Computed values

crystal, space group, method, result
Cr2VF6, No. 5, PBE+U, net moment 0.56 μB/atom
LuCd2Al, No. 225, r2SCAN meta-GGA, bulk modulus 71 GPa
Mn2FeB2, No. 127, r2SCAN meta-GGA, net moment 1.31 μB/atom
NaMnF3, Pnma, r2SCAN+U, shear modulus 29 GPa; Young's modulus 76 GPa
AlGeSe, No. 166, r2SCAN+rVV10, density 4.08 g/cm³; energy above competing phases 12 meV/atom; cohesive energy 4.08 eV/atom
KAuF4, No. 140, DFT (PBE), net moment 0.00 μB/atom
LiO2, No. 139, r2SCAN+rVV10, density 2.21 g/cm³; cohesive energy 3.36 eV/atom; states at Fermi level 0.216 per eV per atom
SiAs2O5, No. 82, r2SCAN meta-GGA, density 1.71 g/cm³; energy above competing phases 72 meV/atom